Calculated properties

| formula | symmetry | system | theory | remark | surface energy σ [J m-2] |
|---|---|---|---|---|---|
| Zr6NiSb2 | P-62m | (10-10) surface, no spin | r²SCAN | - | 1.64 |
| GeTe$_2$ | No. 186 | (10$\bar{1}$3) surface | r2SCAN+rVV10 | perhaps lowered by a distortion | 0.20 |
| Bi$_2$CdSn | No. 122 | (116) surface | r2SCAN+rVV10 | - | 0.45 |
| defect chalcopyrite Al$_2$HgS$_4$ | - | (101) surface | r²SCAN | may be polar | 0.52 |
| B$_2$Ir$_9$La$_4$ | No. 164 | (10$\bar{1}$3) surface | r2SCAN+rVV10 | - | 2.18 |
| Be$_4$N$_{24}$Si$_7$Sn$_5$Zn$_8$ | No. 1 | (011) surface | r²SCAN | may be polar | 1.83 |
| LiPt$_2$Zn | No. 225 | (210) surface | r²SCAN | - | 1.66 |
| CuGaPt$_6$ | No. 225 | (331) surface | r²SCAN | - | 1.77 |
| CaLaScHfO6 | P21 | (001) surface | r²SCAN | - | 1.29 |
| Ca2GaPN4 | I-4 | (100) surface | r²SCAN | - | 1.61 |
| AuBi$_{12}$O$_{28}$Ta$_3$ | No. 1 | (1$\bar{1}$0) surface | r²SCAN | may be polar | 0.61 |
| GeMgO$_5$Sr$_2$ | No. 46 | (100) surface | r²SCAN | - | 1.20 |
| Au$_4$Zn | No. 12 | (001) surface | r²SCAN | - | 0.85 |
| CsTe$_4$Y | No. 140 | (110) surface | r2SCAN+rVV10 | - | 0.44 |
| trirutile MgO$_6$Sb$_2$ | - | (101) surface | r²SCAN | - | 1.60 |
| Ta4Ga2C3 | P-3m1 | (0001) surface | r²SCAN | - | 1.51 |
| BaBiLi$_7$ | No. 156 | (10$\bar{1}$2) surface | GGA-PBEsol | - | 0.42 |
| Rb2Sc6Te9 | P63/mcm | (0001) surface | r2SCAN+rVV10 | - | 0.33 |
| In$_2$N$_4$SnZn | No. 82 | (112) surface | r2SCAN+rVV10 | - | 1.93 |
| MnFeCo2 | Fm-3m | (100) surface | r²SCAN | - | 2.60 |
| CoNiSi$_2$ | No. 4 | (010) surface, treated as non-magnetic | GGA-PBEsol | - | 1.63 |
| Na$_2$Nb$_3$O$_6$ | No. 193 | (0001) surface | r²SCAN | - | 0.75 |
| B$_2$Co$_3$Zn | No. 191 | (21$\bar{3}$0) surface, treated as non-magnetic | r²SCAN | - | 2.09 |
| P$_4$Ta$_3$V | No. 25 | (103) surface | r²SCAN | - | 2.44 |
| cubic O$_3$SrTi | No. 221 | (211) surface | r²SCAN | may be polar | 2.59 |
| RbCdCl3 | Pnma | (011) surface | r2SCAN+rVV10 | - | 0.39 |
| CaPdSr | No. 62 | (102) surface | r²SCAN | - | 0.56 |
| CoGaTh | No. 12 | (100) surface, treated as non-magnetic | r²SCAN | - | 1.04 |
| Ca17CuMo5ReO36 | P1 | (110) surface | r²SCAN | - | 0.91 |
| AsPb$_2$SbSr | No. 160 | (0001) surface | r2SCAN+rVV10 | - | 0.27 |
| AlCd$_{15}$PTe$_{31}$Zn$_{16}$ | No. 1 | (10$\bar{1}$) surface | r²SCAN | - | 0.30 |
| Ag$_2$Ga$_2$STe$_3$ | No. 5 | (001) surface | r2SCAN+rVV10 | - | 0.46 |